DFT results

Formula; Symmetry; experimental value; Functional; Remark; Enthalpy of formation [eV per atom]
SrCaPd2Au8; #44; -; PBEsol; -; -0.5
BaHfAs2; #166; -; PBEsol; -; -1.1
Lu2Ti2O7 (lutetium titanate); #12; -; PBEsol; -; -3.4
CaYPt2; #123; -; optB88-vdW; doubtful: it includes the strain energy of another functional's geometry; -1.2
SrMg2InGe; #107; -; optB88-vdW; doubtful: it includes the strain energy of another functional's geometry; -0.4
Ti3AlCo4; #229; -; AM05; doubtful: it includes the strain energy of another functional's geometry; -0.4
AgZnInSe3; #8; -; PET-OMat-S (machine-learned potential); -; -0.5
YZr2Al; #123; -; HSE06; -; -0.2
BaSr7Pb16; #6; -; r2SCAN; doubtful: it includes the strain energy of another functional's geometry; -0.5
Cr3N; P6322; -; PET-OMat-S (machine-learned potential); -; -0.3
CsKMg2SbAs; #44; -; PBEsol; -; -0.6
W4TiN5; P-6m2; -; HSE06; -; -0.4
Rb2CaZnF6; #225; -; PBEsol+D3; -; -3.1
CdZn5Se3Te3; #156; -; r2SCAN; -; -0.6
MgCdGe2As4; I-4; -; r2SCAN; doubtful: it includes the strain energy of another functional's geometry; -0.3
HfAuAg2; #139; -; optB88-vdW; -; -0.1
Mg2Bi2AsP; C2; -; SCAN+rVV10; -; -0.2
La4Se3S3; #26; -; LAK; doubtful: it includes the strain energy of another functional's geometry; -2.4
BaCu2P4; #139; -; r2SCAN; -; -0.5
HfZr4TiSn2; #12; -; PET-OMat-S (machine-learned potential); -; -0.3
anti-NiAs-type niobium mononitride; -; NbN (phase not stated): formation enthalpy -237.7 kJ/mol (298 K); PET-OMAD-S (machine-learned potential); -; -1.3
TaAuAl; P63/mmc; -; r2SCAN; -; -0.2
Ta2W2Mo; #107; -; PET-OMAD-S (machine-learned potential); -; -0.1
GaB4N4P; #160; -; r2SCAN; -; -0.5
Ta3ZrC4; #187; -; rVV10; -; -0.5
CaMgPt2Al; I-4m2; -; PET-OMAD-S (machine-learned potential); -; -0.9
Al5N2P2As; #160; -; vdW-DF3-opt1; -; -0.7
LaPd4Ag2; #139; -; r2SCAN; -; -0.5
CsK3RbF5; #8; -; LDA; doubtful: it includes the strain energy of another functional's geometry; -2.9
Na2La4Ta2S11O; P1; -; r2SCAN; -; -2.0
LaYMn2Rh2P4; #21; -; rev-vdW-DF2; doubtful: it includes the strain energy of another functional's geometry; -1.0
TiSnSe4; #164; -; rev-vdW-DF2; -; -0.7